Simulation summary

DFT-r2SCAN predicts that GaVO4 (gallium vanadate) (space group C2/m) has an elastic constant (C44) of 58.9 GPa, an elastic constant (C55) of 63.6 GPa, an elastic constant (C66) of 72.8 GPa, an elastic constant (C15) of 0.0 GPa, an elastic constant (C25) of -3.0 GPa and an elastic constant (C35) of 11.4 GPa.
r2SCAN+rVV10 predicts that InLaTl2Cl6 (space group P21/c) has a mean Bader charge (Tl) of 0.75 e, a mean Bader charge (La) of 2.10 e, a mean Bader charge (In) of 0.82 e and a mean Bader charge (Cl) of -0.74 e.
r2SCAN+U gives MnY2Na3O6 (space group C2/m) a nearest neighbours (Mn–O) of 1.95 Å, a nearest neighbours (Y–O) of 2.25 Å and a nearest neighbours (Na–O) of 2.39 Å.
DFT-r2SCAN predicts that AlCuSr (space group P4/nmm) has an interband ε2 (0.5 eV) of 30, an interband ε2 (0.75 eV) of 17, an interband ε2 (1 eV) of 17, an interband ε2 (1.25 eV) of 17, an interband ε2 (1.5 eV) of 23 and an interband ε2 (2 eV) of 12.
DFT-r2SCAN predicts that SnGaInCa (space group Pmmm) has an interband ε2 (3 eV) of 7.3 and an interband ε2 (5 eV) of 4.6.
r2SCAN+U+rVV10 gives V2NaCsBr8 (space group R-3) an energy above hull of 81 meV/atom and a density of 3.77 g/cm³.
DFT-r2SCAN predicts that RbAg2F5 (space group C2/c) has a theoretical band gap of 0.8 eV.
DFT-r2SCAN gives Sc2Co3Pd (space group P63/mmc) a permittivity at 633 nm (ε1) of -3.6 and a permittivity at 633 nm (ε2) of 26.
DFT-r2SCAN gives In2Au2Ba (space group Pnma) a formation energy of -0.7 eV/atom.
DFT-r2SCAN predicts that CrY2B6 (space group Pbam) has a states at the Fermi level per eV per atom of its element (Y 4d) of 0.37, a states at the Fermi level per eV per atom of its element (Cr 3d) of 0.77 and a states at the Fermi level per eV per atom of its element (B 2p) of 0.084.
DFT-r2SCAN gives Sn4IrRhSr2 (space group Amm2) a mean Bader basin volume (Sr) of 19.5 Å³, a mean Bader basin volume (Rh) of 23.4 Å³, a mean Bader basin volume (Ir) of 26.5 Å³ and a mean Bader basin volume (Sn) of 26.6 Å³.
DFT-r2SCAN predicts that TaGe (space group Immm) has a mean Bader basin volume (Ta) of 16.4 Å³ and a mean Bader basin volume (Ge) of 18.3 Å³.
r2SCAN+rVV10 gives AuAsSe (space group P21/c) a field gradient Vzz (As) of 14.9 ×10²¹ V/m², a field gradient's asymmetry (As) of 0.10, a quadrupole coupling size (As) of 112 MHz, a highest NQR line (As) of 56.0 MHz, a field gradient Vzz (Se) of 22.1 ×10²¹ V/m² and a field gradient's asymmetry (Se) of 0.53.
DFT-r2SCAN predicts that MnCr3Hf2 (space group C2/m) has a site moments (Hf) of -0.04 μB and a site moments (Mn) of 2.91 μB.
DFT-r2SCAN predicts that Al12Co7 (space group P-1) has a mean Bader charge (Co) of -2.87 e and a mean Bader charge (Al) of 1.67 e.
r2SCAN+rVV10 predicts that the Mössbauer hyperfine parameters of 121Sb in MnBaSbF (space group P4/nmm) has an isomer shift against InSb (Sb) of 1.42 mm/s, a quadrupole coupling (Sb) of 1.52 mm/s, a field gradient Vzz (Sb) of -3.46 ×10²¹ V/m² and a field gradient's asymmetry (Sb) of 0.00.
r2SCAN+rVV10 predicts that SnCl2·2H2O (space group P21/c) has an electron mass (along c) of 0.77 m_e, an electron mass (along b) of 1.6 m_e and an electron mass (normal to the bc plane) of 4.1 m_e.
DFT-r2SCAN gives TaNb3Mo (space group P-1) an interband ε2 (3 eV) of 21 and an interband ε2 (5 eV) of 21.
DFT-r2SCAN gives Ag12TeO7 (space group R-3) a plasma frequency of 2.05 eV, a rms Fermi velocity of 3.22 ×10⁵ m/s, a resistivity times mean free path of 39.0 ×10⁻¹⁶ Ω m², a lowest plasma frequency of 2.03 eV, a highest plasma frequency of 2.08 eV and a resistivity times mean free path along best axis of 38.9 ×10⁻¹⁶ Ω m².
r2SCAN+rVV10 gives TaPbCsO4 (space group P21/m) a formation energy of -2.3 eV/atom.
DFT-r2SCAN gives AuPt2S4 (space group P2/m) a mean Bader charge (Pt) of 0.48 e, a mean Bader charge (Au) of 0.24 e and a mean Bader charge (S) of -0.30 e.
r2SCAN+rVV10 predicts that C30H40S2 (space group P-1) has a mean Bader charge (C) of -0.02 e, a mean Bader charge (H) of 0.00 e and a mean Bader charge (S) of 0.21 e.
r2SCAN+rVV10 predicts that RhRb2I2Br4 (space group Fmmm) has a magnetic moment of 0.1 μB/atom.
DFT-r2SCAN predicts that Zn2Pd3 (space group P4/mmm) has a formation energy of -0.5 eV/atom.
DFT-r2SCAN gives Ga2In4PdLa (space group P4/mmm) an elastic constant (C11) of 111 GPa, an elastic constant (C12) of 45.8 GPa, an elastic constant (C13) of 60.0 GPa, an elastic constant (C33) of 117 GPa, an elastic constant (C44) of 39.8 GPa and an elastic constant (C66) of 27.9 GPa.
DFT-r2SCAN predicts that Na4GeO4 (sodium orthogermanate) (space group P-1) has a theoretical least direct gap of 3.66 eV.
DFT-r2SCAN predicts that In4Pd15Cr (space group P4/mmm) has an electrons per atom (filled shells, Cr 3d) of 4.8, a band centre from the Fermi level (filled shells, Cr 3d) of -1.84 eV, an electrons per atom (filled shells, Pd 4d) of 9.3, a band centre from the Fermi level (filled shells, Pd 4d) of -2.55 eV, an electrons per atom (filled shells, In 5s) of 1.1 and a band centre from the Fermi level (filled shells, In 5s) of -6.00 eV.
DFT-r2SCAN predicts that GaCu14Si (space group Amm2) has a formation energy of 0.0 eV/atom.
DFT-r2SCAN gives GaHf4C2Sb (space group P-6m2) a field gradient Vzz (Ga) of -17.0 ×10²¹ V/m², a field gradient's asymmetry (Ga) of 0.00, a quadrupole coupling size (Ga) of 70.3 MHz, a highest NQR line (Ga) of 35.1 MHz, a field gradient Vzz (C) of 0.16 ×10²¹ V/m² and a field gradient's asymmetry (C) of 0.00.
DFT-r2SCAN predicts that Cr4W (space group I4/m) has a formation energy of 0.1 eV/atom.
DFT-r2SCAN gives In5Pd2Mg4 (space group P2/m) a reflectance (450 nm) of 79 %, a reflectance (550 nm) of 82 %, a reflectance (633 nm) of 83 % and a reflectance (650 nm) of 83 %.
DFT-HSE06 gives Au2RhY (space group I-4m2) a theoretical band gap of 0.0 eV.